Calculated properties

[GGA-PBEsol] Mn2Fe3Pd (space group C2/m), (010) surface, 7.0 Å film (remark: doubtful): electronic density of states near the Fermi level (within about 0.2 eV) = 1.353 states/eV per atom, spin polarization near the Fermi level = -13.85 %, largest atomic spin magnetic moment = 3.367 Bohr magnetons
[GGA-PBEsol] F5KZr(001) surface (space group Immm), 9.1 Å thick film: conduction band minimum below the vacuum level = 3.42 eV